Simulation summary

formula  symmetry  method  remark  result
Cs (100) on a LaCuOS (001) substrate  -  r2SCAN+rVV10 with HSE06 band edges  this method failed a lab check: a barrier's change between two metals on one substrate  φBn 1.19 eV; φBp 1.66 eV
Nd2O3 (0001)/WSe2 (0001) interface  -  r2SCAN+rVV10 with HSE06 band edges  4f levels left out  valence band offset Ev(Nd2O3) − Ev(WSe2) -1.66 eV; conduction band offset Ec(Nd2O3) − Ec(WSe2) 2.19 eV
P21/m MoTe2(001) on R3m InSe(0001)  -  r2SCAN+rVV10  this method failed a lab check: work of separation  work of separation per unit area 0.261 J/m^2
Hf/GaP (001)  -  r2SCAN  -  areal energy density of the interface -1.46 J/m^2
Ba6ZrS8  Fm-3m  r2SCAN  -  rigidity modulus 25 GPa; Young's modulus E 63 GPa
Rh (001)/HfO2 (−111) (baddeleyite type)  -  r2SCAN+rVV10  this method failed a lab check: a work of adhesion's change between two substrates  interface separation energy 1.63 J/m^2; work of adhesion (capped at twice the metal surface energy) 1.63 J/m^2; Young–Dupré contact angle 118 deg
MgBr2/HfS3 bilayer  -  r2SCAN+rVV10  -  interlayer binding energy per unit area 12.2 meV/Å²; interlayer spacing 3.49 Å; interface dipole (ID) -0.0349 eV
BaMg2As2 (0001)/LiZnP (110) stack  -  r2SCAN+rVV10  -  work of separation per unit area 0.903 J/m^2; shortest film–substrate distance 2.49 Å; dipole-induced potential shift at the interface -0.296 eV
Cs2ZrCl6 (100)/orthorhombic BiVO4 (010) stack  -  r2SCAN+rVV10  -  work of separation per unit area 0.223 J/m^2; shortest film–substrate distance 3.07 Å; dipole-induced potential shift at the interface -0.686 eV
Fm-3m Al(111) on I41/amd CaCrO4(100)  -  r2SCAN+rVV10 with HSE06 band edges  this method failed a lab check: a barrier's change between two metals on one substrate  φBn 0.260 eV; φBp 3.30 eV
1L-MoSi2N4/Hf (0001)  -  r2SCAN+rVV10  -  Wad (unrelaxed) 0.407 J/m^2; contact work function 4.47 eV; change in vacuum level upon adsorption of the 2D material -0.898 eV
CaTe (100)/cubic GeTe (100) stack  -  r2SCAN+rVV10  -  work of separation per unit area 0.414 J/m^2; shortest film–substrate distance 2.91 Å; dipole-induced potential shift at the interface -0.404 eV
NbAs (101)/cubic HfO2 (111) stack  -  r2SCAN+rVV10  -  shortest film–substrate distance 2.07 Å; dipole-induced potential shift at the interface 0.328 eV
F-43m InSb(111)A on P63/mmc MoTe2(0001)  -  r2SCAN+rVV10 with HSE06 band edges  -  valence band offset Ev(InSb) − Ev(MoTe2) 0.867 eV
R-3m HgIn(01-12) on R-3c MgCO3(10-14)  -  r2SCAN+rVV10  -  shortest film–substrate distance 2.81 Å; dipole-induced potential shift at the interface 0.279 eV
amorphous HfO1.71N0.19/GaN  -  r2SCAN with hybrid band edges  a learned potential made the glass; this method failed a lab check: barrier for electrons  conduction band offset Ec(Hf1O1.71N0.19) − Ec(GaN) 1.68 eV
NaF (100)/Si2N2O (110) stack  -  r2SCAN+rVV10  -  work of separation per unit area 1.27 J/m^2; shortest film–substrate distance 1.66 Å; dipole-induced potential shift at the interface -2.58 eV
I41/amd Sn(101) on C2/c Y2SiO5(20-1)  -  r2SCAN+rVV10  -  shortest film–substrate distance 2.10 Å; dipole-induced potential shift at the interface 1.02 eV
GaGeO3  P21/c, no. 14  HSE06  -  calculated VBM–CBM gap 3.77 eV
ZnSe (110)/YScO3 (001) interface  -  r2SCAN+rVV10 with HSE06 band edges  -  valence band offset Ev(ZnSe) − Ev(YScO3) 1.44 eV; conduction band offset Ec(ZnSe) − Ec(YScO3) -2.52 eV
Pnma CaZrO3(010) on R-3m NaInSe2(10-14)  -  r2SCAN+rVV10 with HSE06 band edges  -  valence band offset Ev(CaZrO3) − Ev(NaInSe2) -2.28 eV; conduction band offset Ec(CaZrO3) − Ec(NaInSe2) 1.57 eV
TiAl3 (112)/ZnGa2S4 (100) stack  -  r2SCAN+rVV10  -  shortest film–substrate distance 2.34 Å; dipole-induced potential shift at the interface -1.39 eV
Tl3Sn on amorphous Al2O3  -  r2SCAN  a learned potential made the glass; this method failed a lab check: effective work function on HfO₂  eWF 3.92 eV
MoP (10-11)/HfH2 (101) stack  -  r2SCAN+rVV10  -  work of separation per unit area 3.31 J/m^2; shortest film–substrate distance 1.90 Å; contact potential difference Φ(MoP) − Φ(HfH2) 0.818 eV
Li (100)/TbHg (100) stack, fit 3  -  r2SCAN+rVV10  -  work of separation per unit area 1.65 J/m^2; shortest film–substrate distance 2.51 Å; contact potential difference Φ(Li) − Φ(TbHg) -1.31 eV
CuPN2 (101)/TiO2 (100) (P42/mnm) stack  -  r2SCAN+rVV10  -  work of separation per unit area 1.33 J/m^2; shortest film–substrate distance 1.82 Å; dipole-induced potential shift at the interface -1.57 eV
NbRh3 (100)/As2Te3 (001) stack  -  r2SCAN+rVV10  this method failed a lab check: work of separation  work of separation per unit area 3.20 J/m^2
Mg2Sn (110)/trigonal SiO2 (10-11) stack, fit 3  -  r2SCAN+rVV10  -  shortest film–substrate distance 1.94 Å
Pt (100) on a TaRuSb (100) substrate  -  r2SCAN+rVV10 with HSE06 band edges  this method failed a lab check: a barrier's change between two metals on one substrate  φBn 0.532 eV; φBp 0.715 eV
NaCl (100)/rhombohedral BaTiO3 (11-20) interface  -  r2SCAN+rVV10 with HSE06 band edges  -  valence band offset Ev(NaCl) − Ev(BaTiO3) -0.565 eV; conduction band offset Ec(NaCl) − Ec(BaTiO3) 2.45 eV
Ti5Si4 (001)/Mo3Si (100) stack  -  r2SCAN+rVV10  -  work of separation per unit area 5.09 J/m^2; shortest film–substrate distance 2.42 Å; contact potential difference Φ(Ti5Si4) − Φ(Mo3Si) 0.349 eV
LuRh2 (110)/c-BN (110) stack  -  r2SCAN+rVV10  -  shortest film–substrate distance 2.24 Å; dipole-induced potential shift at the interface -0.642 eV